cubic FeRu₂V (Fm-3m) by DFT (r2SCAN) => states at the Fermi level per eV per atom of its element (V 3d) 0.35, states at the Fermi level per eV per atom of its element (Fe 3d) 0.25, states at the Fermi level per eV per atom of its element (Ru 4d) 0.20
hexagonal HfNbNi₆ (P-6m2) by DFT (r2SCAN) => states at the Fermi level per eV per atom of its element (Hf 5d) 0.29, states at the Fermi level per eV per atom of its element (Nb 4d) 0.94, states at the Fermi level per eV per atom of its element (Ni 3d) 0.39
tetragonal PdRh₂Sn (P4/mmm) by DFT (r2SCAN) => states at the Fermi level per eV per atom of its element (Rh 4d) 1.12, states at the Fermi level per eV per atom of its element (Pd 4d) 0.62, states at the Fermi level per eV per atom of its element (Sn 5s) 0.16, states at the Fermi level per eV per atom of its element (Sn 5p) 0.12
tetragonal BiCMgSc₂ (P4/mmm) by DFT (r2SCAN) => states at the Fermi level per eV per atom of its element (Sc 3d) 0.75, states at the Fermi level per eV per atom of its element (C 2p) 0.093, states at the Fermi level per eV per atom of its element (Bi 6s) 0.013, states at the Fermi level per eV per atom of its element (Bi 6p) 0.050